{"formula": "Zn21.5Sn12.1Si6.9O59.5 glass", "xc": "r2SCAN+rVV10", "remark": "a learned potential made the glass", "density ρ [g cm⁻³]": 5.446, "Young's modulus (Y) [GPa]": 104.900, "average coordination number of the cations": 4.782, "mean bond length [angstrom]": 1.971, "formation energy E_f [eV/atom]": -1.920}